Task: estimate the r2SCAN+DMFT at 600 K, paramagnetic result for spinel magnesium chromite (double counting: following, kelvin: 600).
Answer: DMFT long-time local moment along one axis in the paramagnetic state, maximum over sites 2.90 μ_B and maximum DMFT instantaneous local moment √⟨m_z²⟩ 3.03 μ_B

Q: What does r2SCAN+DMFT at 600 K, paramagnetic give for AlMoB₂O₆ (R3̄, No. 148) (double counting: following, kelvin: 600)?
A: The DMFT long-time local moment along one axis in the paramagnetic state, maximum over sites is 2.88 μ_B and the maximum DMFT instantaneous local moment √⟨m_z²⟩ is 3.02 μ_B.